Calculations on Fe2PdRu (space group P4/mmm) (-2.4% biaxial strain in the (001) plane) with PBEsol (remark: doubtful) yield a density of states within about 0.4 eV of the Fermi level of 1.248 states/eV per atom and a largest spin moment on one atom of 2.983 μB.

With PBEsol, we obtain for monoclinic C5Nb6 a density of states within about 0.4 eV of the Fermi level of 0.336 states/eV per atom.